B1WC run on Ba2O3Sr2 (Cmm2) finished: computed energy gap = 0.86 eV
DFT (LDA) run on Bi4ClI3Te4 (Cm) finished: average electron effective mass = 0.25 m_e
DFT-PBEsol run on AlAsHgSeTe3 (P1) finished: bulk elastic modulus = 25 GPa
DFT-PBEsol run on AlCaYZn (P4mm) finished: C13 = 41.19 GPa, C33 = 71.91 GPa, C44 = 47.63 GPa, direction-averaged ω_p = 3.520 eV, basal-plane Drude plasma energy ħω_p = 3.556 eV, unscreened plasma frequency along c = 3.446 eV
DFT-PBEsol run on SrCu2SiS4 (I-42m) finished: average volume per atom = 19.2 Å³ per atom
PBEsol on HSE06 bands with spin–orbit coupling run on rutile GeO2, +0.8% uniaxial strain along [110] finished: one-third of the trace of the electron mobility tensor at room temperature = 417.9 cm²/Vs, electron mobility μ_e in the loading direction at room temperature = 369.2 cm²/Vs, μ_n (⊥ stress, avg., 300 K) = 442.2 cm²/Vs
DFT-r2SCAN run on GeInTe2 (R-3m), +0.5% uniaxial strain along [1-100] finished: lattice parameter a = 4.323 Å, lattice parameter c = 21.12 Å, ρ = 6.473 g/cm3, average nearest-neighbour interatomic distance = 3.026 Å, shortest Te–neighbor distance in the first coordination shell = 3.001 Å, longest Te–neighbour distance in the first coordination sphere = 3.105 Å
PET-OMat-S (machine-learned potential) run on Na2AuCl (Fm-3m) finished: heat of formation = -0.92 eV/atom
PBEsol+SOC run on Au2NbV (P4/mmm) (remark: doubtful: it includes the strain energy of another functional's geometry) finished: ΔH_mix relative to NbAu (P4/mmm) and VAu (P4/mmm) = 14.44 meV atom⁻¹
DFT-PBEsol run on AuBr3Fr4 (Cmmm) finished: direction-averaged hole mass m_h (harmonic mean) = 1.206 m_e, G_VRH = 5.20 GPa, Young's modulus (Voigt–Reuss–Hill average) = 13.58 GPa, polycrystalline Poisson's ratio ν (Hill average) = 0.307, polycrystalline P-wave velocity = 1.813 km s⁻¹
DFT-HSE06 run on AlAs4Ga2In (I-42m) finished: computed energy gap = 1.34 eV
DFT-r2SCAN run on Cu2MgSSe3Sn (Cm) (remark: without LO-TO splitting) finished: highest phonon wavenumber at q = 0 (without LO–TO splitting) = 333 cm-1
r2SCAN+rVV10 run on BeSeSnTe (P63mc) finished: average electron effective mass = 0.43 m_e
DFT-r2SCAN run on ZnIn2SnAs4 (I-42m) finished: minimum optical phonon frequency ω_min at the Γ point (imaginary modes negative) = 58.98 cm-1
MACE-MPA-0 (machine-learned potential) run on C4Si3W (Amm2), -3% biaxial strain in the (001) plane finished: minimum optical phonon frequency ω_min at the Γ point (imaginary modes negative) = 136.1 cm-1
DFT (LDA) run on AlAs3Ga3N (R3m) finished: computed energy gap = 0.00 eV